HSE06 on r2SCAN geometries gives iridium interstitial in amorphous Ga2O3 (defect charge +1, EF at mid-gap, mean over cells (lowest-energy site in each)) (remark: not checked against measurements; a learned potential made the glass) a solution energy (against a free Ir atom) of -5.14 eV.
r2SCAN meta-GGA gives Ge solute at the Σ5(210)[001] STGB in fcc Ir (one impurity atom per 0.83 nm²) (remark: this method missed its lab check) a segregation energy from a substitutional site in bulk Ir (negative if bound) (most stable site) of -1.25 eV.
PBEsol on HSE06 geometries predicts that Sc on Hf's site next to Zr on Hf's site in monoclinic HfO2 [P21/c] (charge +1, spin 1, about C1 symmetry, nucleus: O with 1 Sc at 2.16 Å and 2 Hf at 2.16 to 2.23 Å, with the most spin) has an isotropic ¹⁷O hyperfine coupling a of -10.2 MHz, an axial ¹⁷O hyperfine coupling b (A∥ = a + 2b) of -39.6 MHz, a quadrupole coupling eQVzz/h of ¹⁷O of -8.80 MHz and a net spin on the atom (in its Voronoi cell) of 0.539 electrons.
r2SCAN meta-GGA predicts that an O atom (bonded to 1 In, 1 Ga and 1 Zn; to 1 In, 1 Ga and 2 Zn without the defect; 1.95 Å from the defect) at interstitial H (charge +1; as a hydroxyl; nearest metals Ga at 2.4 Å, Zn at 2.5 Å, In at 2.9 Å, Zn at 3.0 Å and Ga at 3.3 Å) in melt-quenched amorphous InGaZnO4 (quench rate 3 K/ps) (remark: not checked against measurements; a learned potential made the glass; without the cell's charged background, about 0.2 eV higher per unit of positive charge; with the core hole its sign may differ) has an initial-state O 1s binding-energy shift (relative to its element's mean in the defect-free film) of -0.38 eV and an initial-state O 1s binding-energy shift (relative to the same atom without the defect) of -0.11 eV.
r2SCAN meta-GGA predicts that a native Ga interstitial paired with P at the N position in GaN (charge +3, Cs symmetry, local vibrational mode: the 2nd highest of 3, in a phonon gap) (remark: its lab check passed, but had no case like this) has a harmonic wavenumber of 441 cm-1.
r2SCAN meta-GGA predicts that an O atom (bonded to 1 In and 3 Zn; 3.07 Å from the defect) (the lower in coupling of 2 such) at an O vacancy (charge 0; the missing O was bonded to 4 Zn; nearest metals Zn at 1.5 Å, Zn at 1.6 Å, Zn at 1.7 Å, Zn at 2.9 Å and Zn at 3.2 Å) in amorphous In-Ga-Zn oxide (In:Ga:Zn = 5:1:6) (remark: such values missed their lab check; a learned potential made the glass) has a quadrupole coupling C_Q of ¹⁷O of -2.46 MHz and a field-gradient asymmetry η of 0.30.
RPBE//rev-vdW-DF2 predicts that the elementary step Si2H6* → SiH3SiH2* + H* on F-covered Ru(0001) with 11.8 preadsorbed F atoms per nm² (surface cell area 1.02 nm²) (remark: an adsorbed state may be short-lived; the barrier may be too high, as the path starts above the reactants' lowest state; an earlier saddle may be higher) has a reverse activation barrier from the separately adsorbed products of 0.97 eV.
TASK gives interstitial O near the a-Al2O3/a-InGaZn4O7 interface (host a-Al2O3, depth from interface 1: 4.4 Å, bonded neighbors: 3 Al at q = +2, 4 Al at q = -2) (remark: one site in one model; the glass itself may hold the carrier; the defect moves or rebonds away from this site; the same calculation in HSE06 missed its lab check) a transition level above valence band of amorphous InGaZn4O7 (0/-2) of 0.45 eV.
harmonic transition-state theory on optB88-vdW//rev-vdW-DF2 predicts that the reaction SiH3CH3* → CH3* + SiH3* on Ru/Si-terminated CsCl-type RuSi(110) precovered with 3.1 PF3 per nm² (surface cell area 0.97 nm²) (remark: the same calculation in rev-vdW-DF2 missed its lab check on clean surfaces' barriers; it may split as it lands; the surface itself rearranges) has a log10 of the forward rate constant in s⁻¹ (200 °C) of 0.4, a log10 of the forward rate constant in s⁻¹ (300 °C) of 2.6 and a log10 of the forward rate constant in s⁻¹ (400 °C) of 4.1.
transition-state theory on r2SCAN+rVV10 predicts that one Kr atom in a-MgSiO3 (at one cell's bottleneck, in a ring of 2 Mg, 3 Si and 5 O atoms, centred 1.69 Å from the nearest atom of the undisturbed glass, closest contact Kr to O 2.57 Å) (remark: not checked against measurements; a learned potential made the glass; bonds of the glass change; counted from a lower form of the glass; uncertain by an order of magnitude or more; a real film may be far more permeable) has a log10 of the permeability in mol/(m s Pa) (that cell's, dilute gas, 25 °C) of -84.6, a log10 of the permeability in mol/(m s Pa) (that cell's, dilute gas, 200 °C) of -58.7, a log10 of the permeability in mol/(m s Pa) (that cell's, dilute gas, 400 °C) of -45.6 and a log10 of the permeability in mol/(m s Pa) (that cell's, dilute gas, 900 °C) of -32.4.
r2SCAN meta-GGA gives Ba at the Si position in Si2CN4 [Aea2] (remark: the spin is unsure) a unpaired electrons (charge 0) of 2, a unpaired electrons (charge -1) of 1, a unpaired electrons (charge -2) of 0.0, a local moment on the Ba atom (charge 0, in its PAW sphere) of 0.00 μB and a local moment on the Ba atom (charge -1, in its PAW sphere) of 0.00 μB.
HSE06 hybrid DFT predicts that Ti at the Si position paired with Cl at the C position in 4H-SiC (4H polytype, charge -1, spin 1, on the quasi-cubic site of C and the quasi-cubic site of Si, about Cs symmetry, nucleus: Si with 4 C at 1.82 to 1.94 Å, 2.69 Å from the atom with the most spin, mean of 2 alike) has a net spin on the atom (in its Voronoi cell) of 0.041 electrons, a net s spin on the atom (in its PAW sphere) of 0.002 electrons, a net p spin on the atom (in its PAW sphere) of -0.001 electrons and a net d spin on the atom (in its PAW sphere) of 0.014 electrons.
r2SCAN+rVV10//rev-vdW-DF2 predicts that the cyclo[C(CH2CH3)CH2CH2CH2CH](a) → cyclo[C(CH2CH3)CH2CH2CHCH](a) + H(a) step on a NiAl(100) slab with Al termination (remark: not checked against measurements) has a reaction energy (each species adsorbed separately) of -0.41 eV.
HSE06 ΔSCF on r2SCAN+rVV10 geometries predicts that an F atom (bonded to 2 Al of the surface; F-surface Al 1.90 to 1.91 Å) of reacted F2 (split into 2 × F (on Al)) on a-Al2O3 with F coverage of 7.2 nm⁻² (surface concentration Γ = 0.90 nm⁻²) (remark: not checked against measurements; one small patch, and a learned potential made the glass; the surface is metastable, as it has a lower form; other products may be lower) has a core-level F 1s binding-energy shift (relative to F bonded to F in gaseous F2) of -5.12 eV.
r2SCAN on HSE06 geometries predicts that N on O's site next to Si on Ge's site in rutile GeO2 [P42/mnm] (charge 0, spin 1/2, about C2v symmetry, nucleus: O with 3 Ge at 1.87 to 1.92 Å, 2.72 Å from the atom with the most spin, mean of 4 alike) (remark: in a test radical the isotropic part was over 25% off the all-electron value) has an isotropic ¹⁷O hyperfine coupling a of -6.47 MHz and an axial ¹⁷O hyperfine coupling b (A∥ = a + 2b) of -3.43 MHz.
r2SCAN on HSE06 geometries predicts that a Si antisite on the N site paired with O at the N position in β-Si3N4 (charge -1, spin 1/2, on the N site with 3 Si at a mean 1.74 Å and the N site with 3 Si at a mean 1.74 Å, about C1 symmetry, nucleus: Si with 3 N at 1.75 to 1.76 Å and 1 Si at 2.19 Å, 2.86 Å from the atom with the most spin) (remark: the isotropic part lacks core polarization) has an isotropic ²⁹Si hyperfine coupling a of -39.0 MHz and an axial ²⁹Si hyperfine coupling b (A∥ = a + 2b) of -3.05 MHz.
HSE06 ΔSCF on r2SCAN+rVV10 geometries predicts that an O atom (in C4H10AlO; bonded to C and Al, and to La of the surface; accepting 2 H bonds from O) of the adsorbed product of the step O-H* + AlMe2(OiPr) → O-AlMe(OiPr)* + CH4 on hydroxylated (0001) surface of hexagonal La2O3 with 10.0 OH groups per nm² (surface concentration Γ = 0.83 nm⁻²) (remark: its lab check passed, but had no case like this; one of several forms of this termination; the surface is metastable, as it has a lower form; the product may have lower forms; a little less sure, as it converged slowly) has a core-level O 1s binding energy (from the vacuum level of the adsorbate-free surface, calibrated to one measured line) of 535.00 eV.
HSE06 on r2SCAN geometries gives an O atom (bonded to 3 Ga; 2.44 Å from the defect) at an O vacancy (charge 0; the missing O was bonded to 1 Ga and 3 Zn; nearest metals Zn at 1.2 Å, Ga at 1.4 Å, Zn at 3.0 Å, Zn at 3.2 Å and Ga at 3.2 Å) in amorphous InGaZnO_x (In/Ga/Zn molar ratio 1/3/2) (remark: such values missed their lab check; a learned potential made the glass; includes a lasting rearrangement of the glass) a quadrupole coupling C_Q of ¹⁷O of 4.90 MHz.
HSE06 hybrid DFT gives interstitial H in zinc-blende ZnSe [F-43m] (net spin 1 μB at charge 0 and 0 μB at charge -1) (remark: one charge is never the lowest (negative U)) a transition level above valence band (0/-1) of 1.20 eV and a transition level below conduction band (0/-1) of 1.22 eV.
PBEsol ΔSCF on r2SCAN+rVV10 geometries gives a C atom (bonded to H, 2 C and Ru, and to Si of the surface) of intact adsorbed (benzene)(1,3-cyclohexadiene)ruthenium on dehydrated amorphous SiO2 surface exposing strained silicon atoms and bearing 1.4 free OH groups per square nanometer (surface concentration Γ = 0.69 nm⁻²) (remark: its lab check passed, but had no case like this; one small patch, and a learned potential made the glass; the surface is metastable, as it has a lower form) a core-level C 1s binding energy (from the vacuum level of the adsorbate-free surface, calibrated to one measured line) of 291.20 eV.
binary-encounter-Bethe (BEB) theory on G0W0 levels//ωB97X-D3(BJ) gives gaseous GeI4 (name: germanium tetraiodide) (remark: not checked against measurements) an electron-impact ionization rate coefficient (Maxwellian electrons, kT = 2 eV) of 1.4e-15 m³/s, an electron-impact ionization rate coefficient (Maxwellian electrons, kT = 3 eV) of 9.9e-15 m³/s, an electron-impact ionization rate coefficient (Maxwellian electrons, kT = 5 eV) of 5.5e-14 m³/s and an electron-impact ionization rate coefficient (Maxwellian electrons, kT = 10 eV) of 2.3e-13 m³/s.
HSE06 hybrid DFT gives Nb at the Zn position in Zn7MgSe8 [F-43m] (chemically ordered alloy, 4b position with a first shell of 4 Se at a mean radius of 2.47 Å, each μ fixed at its elemental-phase value) (remark: a hybrid suits this metal reservoir poorly; not checked against measurements) a formation energy with Fermi level in mid gap of 1.42 eV, a most stable charge with Fermi level in mid gap of 1 e, a formation energy with Fermi level at valence band top (charge +3) of -0.31 eV, a formation energy with Fermi level at valence band top (charge +2) of -0.29 eV, a formation energy with Fermi level at valence band top (charge +1) of 0.17 eV and a formation energy with Fermi level at valence band top (charge 0) of 2.37 eV.
harmonic transition-state theory on optB88-vdW//rev-vdW-DF2 gives the reaction CH* → C* + H* on Ni-terminated δ-Ni2Si(100) (axes b < a < c) precovered with 13.4 Si per nm² (surface cell area 1.05 nm²) (remark: the same calculation in rev-vdW-DF2 missed its lab check on clean surfaces' barriers) a log10 of the forward rate constant in s⁻¹ (200 °C) of -6.0, a log10 of the forward rate constant in s⁻¹ (300 °C) of -2.6 and a log10 of the forward rate constant in s⁻¹ (400 °C) of -0.2.
transition-state theory on r2SCAN+rVV10 with RPBE's prefactor gives an isolated Ru adatom on Ni(111) under 1.5% biaxial tensile strain (remark: not checked against measurements; only a scale, as the barrier is under 3 kT) a rate per path of hopping in the easiest direction (250 °C) of 2.4e+11 s⁻¹ and a rate per path of hopping in the easiest direction (400 °C) of 4e+11 s⁻¹.
HSE06 on r2SCAN geometries gives substitutional O on the As site at the B-core 30° Shockley partial in BAs [F-43m] (Burgers vector 1/6⟨112⟩, line along ⟨110⟩, glide plane (111), core structure: glide set, with its core atoms paired along the line, one defect per 13.5 Å of line) (remark: the same calculation in r2SCAN missed its lab check in Si; an electronic state is unsure) a binding energy to the dislocation (positive if they attract, charge 0) of 1.66 eV, a binding energy to the dislocation (positive if they attract, charge +1) of 1.86 eV and a binding energy to the dislocation (positive if they attract, charge -1) of 1.70 eV.
HSE06 on r2SCAN geometries gives an O atom (bonded to 1 In, 2 Ga and 1 Zn; 3.92 Å from the defect) at an O vacancy holding one H (charge +1; as H on metal; the missing O was bonded to 3 In and 1 Zn; nearest metals In at 2.2 Å, In at 2.5 Å, Zn at 2.5 Å, In at 2.5 Å and In at 3.0 Å) in amorphous InGaZnO_x (In/Ga/Zn molar ratio 1/3/6) (remark: such values missed their lab check; a learned potential made the glass) a quadrupole coupling C_Q of ¹⁷O of -1.54 MHz.
transition-state theory on r2SCAN+rVV10 predicts that the etch step Br2(g) → Br (on a further H) + Br (on a further Si), with the surface's Si-Si and Si-H parted, which frees HBr, with the surface's Si-H formed (the first reaction of Br2 near the Si-Si back bond of (*Si)2SiBr2; once the site has reacted with 1 HBr) on mono-H-terminated Si(111), one H per top-layer Si (1.15 nm² surface cell) (remark: this method missed its lab check on barriers; another bond may react more easily) has a log10 of the rate of crossing the barrier in s⁻¹ (from the gas at 1 Torr, per free site, 25 °C) of -5.3, a log10 of the rate of crossing the barrier in s⁻¹ (from the gas at 1 Torr, per free site, 250 °C) of -2.2, a log10 of the rate of crossing the barrier in s⁻¹ (from the gas at 1 Torr, per free site, 600 °C) of -0.5, a log10 of the rate constant of crossing the barrier in s⁻¹ (from the adsorbed state, 25 °C) of -1.0, a log10 of the rate constant of crossing the barrier in s⁻¹ (from the adsorbed state, 250 °C) of 4.6 and a log10 of the rate constant of crossing the barrier in s⁻¹ (from the adsorbed state, 600 °C) of 7.6.
DD-PBE0 on HSE06 geometries predicts that a Ga vacancy paired with Se at the As position in GaAs (charge -1, spin 1/2, about Cs symmetry, nucleus: Ga with 4 As at 2.46 to 2.50 Å, 2.47 Å from the atom with the most spin, mean of 2 alike) (remark: probably depends on the cell's size) has a net spin on the atom (in its Voronoi cell) of 0.031 electrons.
PBEsol ΔSCF on HSE06 geometries predicts that an O atom (bonded to 1 Si at 1.61 Å and 2 Hf at 2.11 to 2.26 Å; 0.4 Å into the amorphous SiO2 from the SiO2/HfO2 interface nearest the channel's lower face) in a stack of HfO2/SiO2/Si0.5Ge0.5(001) (channel strained to Si) (remark: atoms' shifts narrowly missed their lab check; one small model of the interface; the alloy is an ordered stand-in) has a core-level O 1s binding-energy shift (relative to the mean line inside the amorphous SiO2 on the channel's upper face) of -0.40 eV, an initial-state part of the O 1s shift (relative to the mean line inside the amorphous SiO2 on the channel's upper face) of 0.23 eV and a final-state (screening) part of the O 1s shift (relative to the mean line inside the amorphous SiO2 on the channel's upper face) of -0.63 eV.
r2SCAN meta-GGA predicts that a Zn atom (bonded to 5 O; 2.99 Å from the defect) at an O vacancy with one H 3.6 Å away (charge -1; as H on metal; the missing O was bonded to 3 In and 1 Ga; the metals nearest to the vacant site are Zn at 1.5 Å, Ga at 1.6 Å, In at 2.5 Å, Zn at 2.8 Å and Zn at 3.5 Å) in amorphous InGaZnO_x (In/Ga/Zn molar ratio 3/1/2) (remark: such values missed their lab check; a learned potential made the glass; it may ionize in a larger cell; metals trap two of the electrons, and in HSE06 such forms are almost never as stable as charge +1) has a quadrupole coupling C_Q of ⁶⁷Zn of -17.5 MHz and a field-gradient asymmetry η of 0.58.
r2SCAN on r2SCAN+rVV10 geometries predicts that a surface Zr atom (bonded to 6 O, and to Cl of the adsorbate; 1.4 Å below the adsorbate-free surface's top heavy atom) beside intact adsorbed SiH2Cl2 on bare monoclinic ZrO2(-111) (coverage 0.75 per nm²) (remark: at best metastable, as a reacted form is lower) has a Bader charge of Zr (ground state) of 2.63 e and a Bader charge of Zr (with the core hole, counting its charge) of 2.66 e.
rev-vdW-DF2 gives free-standing 2H-MoTe2 monolayer containing Co_Mo beside V_Te (remark: its spin or shape changed in this method; such values missed their lab check) a transition level above valence band (+2/+1) of -0.39 eV, a transition level below conduction band (+2/+1) of 1.50 eV and a transition level relative to the vacuum level (+2/+1) of -5.47 eV.